Simulation summary

formula; space group; system; functional; result
La3PdGa3Ge2; P-62m, hexagonal; Bi_{Ge} center, doped with 25% bismuth; SCAN+rVV10; N(E) within ~0.4 eV of EF 0.457 states/eV per atom
MnFe6Ga; P-6m2; neutral Ga-on-Fe antisite (site 2 of 2), 24-atom cell; MGGAC; "N(E) within ~0.4 eV of EF 0.617 states/eV per atom; spin polarisation near the Fermi level -51.01 %; M_tot per cell 58.53 μB; maximum spin magnetic moment on a single atom 3.850 μB"
LaY2Ga6; P-31m, trigonal; -; LAK; N(E) within ~0.4 eV of EF 0.392 states/eV per atom
CuMn5S8; I-4m2, tetragonal; Cd_{Mn} center (4-fold site), 1 of 10 replaced; optB88-vdW; "N(E) within ~0.4 eV of EF 0.600 states/eV per atom; spin polarisation near the Fermi level -64.60 %; M_tot per cell 13.03 μB; maximum spin magnetic moment on a single atom 3.438 μB"
La4PtAu2Pb; Cm, monoclinic; -; GGA-PBEsol; "N(E) within ~0.4 eV of EF 0.849 states/eV per atom; enthalpy of mixing ΔH_mix from the Pmm2 end members La4Au3Pb and La4Pt3Pb 1.421 meV per atom"
Ta2NbN3; Amm2; neutral Nb vacancy, 30-atom cell; r²SCAN; N(E) within ~0.4 eV of EF 0.182 states/eV per atom
Sc4NiCu2Ga; R-3m; -; AM05; N(E) within ~0.4 eV of EF 0.755 states/eV per atom
TaMo2S6; -; neutral V_{Mo} center (site 1 of 2) in a sheet, supercell size: 27 atoms; r²SCAN; N(E) within ~0.4 eV of EF 0.453 states/eV per atom